First-principles data

At the DFT-LDA level, a neutral O interstitial in Sn3GeSi2 (space group I-4m2) (30-atom cell, from the pure elements) (remark: doubtful: it includes the strain energy of another functional's geometry) shows a formation energy E_f of -2.76 eV. At the PET-OMat-S (machine-learned potential) level, a neutral S-on-Te antisite in Pt2S2SeTe (space group P2/m) (24-atom cell, from the pure elements) (remark: doubtful: it includes the strain energy of another functional's geometry) shows a formation energy E_f of -0.16 eV. According to DFT (PBEsol), a neutral Al antisite on the Ga site in AlGaIn2N4 (space group P-42m, No. 111) (32-atom supercell, referenced to the pure elements) has a formation energy E_f of -1.71 eV. According to SCAN+rVV10, a neutral Si vacancy in Al6CoSi2 (space group P31m, No. 157) (27-atom supercell, referenced to the pure elements) has a formation energy E_f of 1.22 eV. According to HSE06 hybrid DFT, a neutral Mg vacancy (site 1 of 7) in SnNiMg14 (space group Amm2, No. 38) (32-atom supercell, referenced to the pure elements) (remark: doubtful: it includes the strain energy of another functional's geometry) has a formation energy E_f of 0.77 eV. At the DFT (PBEsol) level, a neutral N self-interstitial in AlIn3Sc4N8 (space group Pm, No. 6) (32-atom supercell, referenced to the pure elements) shows a formation energy E_f of 2.87 eV. At the r2SCAN meta-GGA level, a neutral Ti vacancy (7-fold site) in Ti2Ni2Sn (space group P42/mnm) (40-atom cell, from the pure elements) shows a formation energy E_f of 3.18 eV. At the HSE06 hybrid DFT level, a neutral Ti vacancy (site 3 of 4) in ZrTi4NbN6 (space group P3m1) (48-atom cell, from the pure elements) (remark: doubtful: it includes the strain energy of another functional's geometry) shows a formation energy E_f of 3.13 eV. At the HSE06 hybrid DFT level, a neutral Au vacancy (site 2 of 3) in PdAu5In2 (space group Pbam) (32-atom cell, from the pure elements) (remark: doubtful: it includes the strain energy of another functional's geometry) shows a formation energy E_f of 0.34 eV. According to DFT (PBEsol), neutral B at an interstitial site in InPd5 (space group R32, No. 155) (supercell size: 24 atoms, chemical potential limit: Pd-rich) (remark: doubtful) has a formation energy E_f of -0.11 eV. According to HSE06 hybrid DFT, a neutral Nb vacancy in Al2Co4NbTi (space group P-4m2, No. 115) (32-atom supercell, referenced to the pure elements) (remark: doubtful: it includes the strain energy of another functional's geometry) has a formation energy E_f of 1.11 eV. According to r2SCAN meta-GGA, a neutral Fe vacancy in FeNiSnO4 (space group Imma) (28-atom cell, from the pure elements) (remark: doubtful) has a formation energy E_f of 1.17 eV. At the rVV10 level, a neutral S-on-Pt antisite (site 2 of 3) in SnPt3S4Se4 (space group P3m1) (48-atom cell, from the pure elements) shows a formation energy E_f of 1.73 eV. According to DFT-LDA, a neutral Se vacancy (site 4 of 4) in In5Ga3Se4S4 (space group P1) (32-atom cell, from the pure elements) (remark: doubtful: it includes the strain energy of another functional's geometry) has a formation energy E_f of 2.10 eV. At the r2SCAN meta-GGA level, a neutral In antisite on the Cu site in Sn4In2CuAu (space group P3m1, No. 156) (32-atom supercell, referenced to the pure elements) (remark: doubtful: the cell, or its vacuum, may be too small for this result) shows a formation energy E_f of 0.49 eV. At the DFT (PBEsol) level, a neutral Ir antisite on the W site (site 2 of 2) in Rh2IrW (space group Amm2, No. 38) (32-atom supercell, referenced to the pure elements) shows a formation energy E_f of 1.71 eV. According to r²SCAN+rVV10, a neutral O self-interstitial in MnSrTeO6 (space group P312, No. 149) (27-atom supercell, referenced to the pure elements) has a formation energy E_f of 1.72 eV. According to SCAN+rVV10, a neutral Pt interstitial in Ca2Pt3PdSi4 (space group C222) (30-atom cell, from the pure elements) (remark: doubtful: it includes the strain energy of another functional's geometry) has a formation energy E_f of 0.82 eV. At the r2SCAN meta-GGA level, a neutral S vacancy in ZrHfCS (space group R3m, No. 160) (28-atom supercell, referenced to the pure elements) shows a formation energy E_f of 4.65 eV. According to r²SCAN+D4, a neutral Se vacancy (next to 4 Zn) in Zn5Hg3S5Se3 (space group P3m1, No. 156) (48-atom supercell, referenced to the pure elements) has a formation energy E_f of 3.98 eV. At the DFT (PBEsol) level, a neutral La antisite on the Ca site in FeLaCa2O6 (space group R-3, No. 148) (40-atom supercell, referenced to the pure elements) (remark: not the ground state) shows a formation energy E_f of -2.34 eV. According to DFT-LDA, a neutral In vacancy (next to 1 In and 3 Se) in In2GaSe3 (space group C2/m) (36-atom cell, from the pure elements) (remark: doubtful: it includes the strain energy of another functional's geometry) has a formation energy E_f of 3.14 eV. According to r²SCAN+D3(BJ)-ATM, a neutral C vacancy (site 2 of 2) in V8GaC4 (space group P-1) (26-atom cell, from the pure elements) (remark: doubtful: it includes the strain energy of another functional's geometry) has a formation energy E_f of 2.65 eV. At the DFT (PBEsol) level, a neutral N vacancy in NbTaCN (space group P6_3mc, No. 186) (32-atom supercell, referenced to the pure elements) shows a formation energy E_f of 2.66 eV.